First-principles data

- NH3 adsorbed on Rh(111) precovered with 1.9 acac per nm², 1.57 nm² cell, acac: acetylacetonate: optB88-vdW//rev-vdW-DF2 (remark: the same calculation in rev-vdW-DF2 missed its lab check on clean surfaces; the clean surface's cell may differ in width) change in adsorption energy from the clean surface (positive if weaker) -0.16 eV
- MoCl on the (321) surface of molybdenum precovered with 16.2 silicon atoms per nm², 1.11 nm² cell: r²SCAN+rVV10//rev-vdW-DF2 (remark: the same calculation in rev-vdW-DF2 missed its lab check on clean surfaces; an adsorbed state may be short-lived) change in adsorption energy from the clean surface (positive if weaker) 0.55 eV